Q: What does AM05 give for the (001) surface of LaAuIn (space group Pnma) (12.3 Å film)?
A: The DOS within ~0.2 eV of EF is 0.727 states/eV per atom.

Q: What does WC give for a (100) film of Pt3Ni (about 8 Å thick, with V for the outermost Ni)?
A: The DOS within ~0.2 eV of EF is 1.228 states/eV per atom and the highest spin magnetic moment among all atomic sites is 0.814 Bohr magnetons.

Q: What does HSE03 give for rhombohedral In₅Te₂SeS₂ (space group R3̄m) (remark: doubtful)?
A: The DOS within ~0.2 eV of EF is 0.327 states/eV per atom.

Task: estimate the HSE06 result for the (100) surface of paramontroseite VO₂ (13.9 Å thick film).
Answer: DOS within ~0.2 eV of EF 0.055 states/eV per atom, spin polarization around the Fermi energy 100 % and highest spin magnetic moment among all atomic sites 0.943 Bohr magnetons

Q: What does HSE03 give for tetragonal Zr₃Ti₂N₅ (space group I4/mmm)?
A: The DOS within ~0.2 eV of EF is 0.358 states/eV per atom.

Task: estimate the TASK result for the (110) surface of tetragonal MgYPd₂ (space group P4/mmm) (7.1 Å thick film).
Answer: DOS within ~0.2 eV of EF 0.434 states/eV per atom

Task: estimate the PBEsol result for tetragonal CrPt₅ (space group P4/mmm).
Answer: DOS within ~0.2 eV of EF 1.239 states/eV per atom, spin polarization around the Fermi energy 4.36 % and highest spin magnetic moment among all atomic sites 0.382 Bohr magnetons

Task: estimate the PBEsol result for the (100) surface of tetragonal EuRhSi₃ (space group I4mm) (6.2 Å thick film).
Answer: DOS within ~0.2 eV of EF 1.162 states/eV per atom, spin polarization around the Fermi energy 67.20 % and highest spin magnetic moment among all atomic sites 6.742 Bohr magnetons

Q: What does PBEsol give for the (110) surface of tetragonal NbPd₃Zn₂ (space group P4/mmm) (6.0 Å thick film)?
A: The DOS within ~0.2 eV of EF is 0.551 states/eV per atom.

Q: What does OFR2 give for the (110) surface of monoclinic Fe₂Ir₅Ni₂ (space group C2/m) (10.6 Å thick film) (remark: not the ground state)?
A: The DOS within ~0.2 eV of EF is 1.331 states/eV per atom, the spin polarization around the Fermi energy is -5.01 % and the highest spin magnetic moment among all atomic sites is 2.992 Bohr magnetons.

Task: estimate the HSE06 result for the (110) surface of tetragonal Y₃Cu₂Al (space group P4/mmm) (9.7 Å thick film).
Answer: DOS within ~0.2 eV of EF 0.627 states/eV per atom

Q: What does PBEsol give for the (110) surface of tetragonal HfZr₂CN₂ (space group I4/mmm) (11.4 Å thick film)?
A: The DOS within ~0.2 eV of EF is 0.268 states/eV per atom.

Q: What does PBEsol give for a (110) film of ScPt₂In (thickness ≈ 7 Å, Cd substituted for the outermost In)?
A: The DOS within ~0.2 eV of EF is 0.373 states/eV per atom.

Task: estimate the PBEsol result for the (100) surface of MgCuZn2Se4 (space group I-42m) (14.0 Å film).
Answer: DOS within ~0.2 eV of EF 0.370 states/eV per atom

Q: What does PBEsol give for the (010) surface of monoclinic Y₂CrMoCSi₂ (space group Cm) (5.6 Å thick film)?
A: The DOS within ~0.2 eV of EF is 0.658 states/eV per atom, the spin polarization around the Fermi energy is -3.13 % and the highest spin magnetic moment among all atomic sites is 0.761 Bohr magnetons.

Task: estimate the HSEsol result for the (100) surface of tetragonal SrMg₂InGe (space group I4mm) (4.5 Å thick film).
Answer: DOS within ~0.2 eV of EF 0.450 states/eV per atom

Q: What does HSE06 give for the (112̄0) surface of rhombohedral Fe₂PtNi (space group R3̄m) (6.5 Å thick film)?
A: The DOS within ~0.2 eV of EF is 0.239 states/eV per atom, the spin polarization around the Fermi energy is 25.84 % and the highest spin magnetic moment among all atomic sites is 3.459 Bohr magnetons.

Q: What does HSE12s give for the (001) surface of orthorhombic BaCuGa₂ (space group Cmcm) (10.6 Å thick film) (remark: doubtful)?
A: The DOS within ~0.2 eV of EF is 0.452 states/eV per atom.

Task: estimate the OFR2 result for a (100) film of Au3Ag8 (about 9 Å thick ({510} on the underlying cubic axes)).
Answer: DOS within ~0.2 eV of EF 0.289 states/eV per atom

Task: estimate the MS0 result for the (100) surface of tetragonal CaCuAl (space group I4/mmm) (6.5 Å thick film) (remark: doubtful).
Answer: DOS within ~0.2 eV of EF 0.329 states/eV per atom

Q: What does r²SCAN+D3(BJ) give for rhombohedral Zr₂TaSe₆ (space group R3̄) (remark: doubtful: the average over energy may be far from the value at the Fermi level itself, and can even change the other way)?
A: The DOS within ~0.2 eV of EF is 0.407 states/eV per atom.

Q: What does MS-PBEl give for a (010) film of TiIr (~8 Å thick ({110} of the parent tetragonal lattice))?
A: The DOS within ~0.2 eV of EF is 0.833 states/eV per atom.

Q: What does SCAN+rVV10 give for the (0001) surface of hexagonal BaMg₃ (space group P6₃/mmc) (5.4 Å thick film) (remark: doubtful)?
A: The DOS within ~0.2 eV of EF is 0.659 states/eV per atom.

Q: What does PBEsol give for the (001) surface of tetragonal Ta₂Mn (space group I4/mmm) (14.5 Å thick film)?
A: The DOS within ~0.2 eV of EF is 0.830 states/eV per atom.

Task: estimate the PBEsol result for the (010) surface of TiAl2 (space group Pmmn) (9.4 Å film).
Answer: DOS within ~0.2 eV of EF 0.828 states/eV per atom

Q: What does LDA give for the (110) surface of tetragonal Sc₅NiAg₄ (space group P4/mmm) (9.3 Å thick film)?
A: The DOS within ~0.2 eV of EF is 0.984 states/eV per atom.

Q: What does rVV10 give for a sheet of TaSn4S5Se5 (space group Cm) (1 layer)?
A: The DOS within ~0.2 eV of EF is 0.131 states/eV per atom.

Task: estimate the r²SCAN+rVV10 result for the (101̄0) surface of hexagonal Sc₂Fe₃Cu (space group P6₃/mmc) (4.2 Å thick film).
Answer: DOS within ~0.2 eV of EF 0.849 states/eV per atom, spin polarization around the Fermi energy -44.96 % and highest spin magnetic moment among all atomic sites 2.829 Bohr magnetons

Q: What does r²SCAN+SOC give for the (110) surface of NbCu2 (space group I4/mmm) (9.6 Å film)?
A: The DOS within ~0.2 eV of EF is 0.716 states/eV per atom.

Q: What does PBEsol+SOC give for orthorhombic UPb₂ (space group Cmmm)?
A: The DOS within ~0.2 eV of EF is 1.854 states/eV per atom, the highest spin magnetic moment among all atomic sites is 2.126 Bohr magnetons and the largest orbital moment magnitude on any atom is 2.624 Bohr magnetons.

Q: What does HISS give for the (112̄0) surface of rhombohedral NiAgCu₂ (space group R3m) (5.3 Å thick film)?
A: The DOS within ~0.2 eV of EF is 0.267 states/eV per atom and the highest spin magnetic moment among all atomic sites is 1.002 Bohr magnetons.

Q: What does TASK give for the (110) surface of cubic TiTcCoSn (space group F4̄3m) (8.7 Å thick film)?
A: The DOS within ~0.2 eV of EF is 0.574 states/eV per atom.